formula  case  theory  Hirshfeld charge of the magnesium atom [e]  Hirshfeld charge on the Cp ligand [e]  Hirshfeld charge of the tBu ligand [e]
gaseous MgCp(tBu)  name: (tert-butyl)(cyclopentadienyl)magnesium  ωB97X-D3(BJ)  0.53  -0.21  -0.32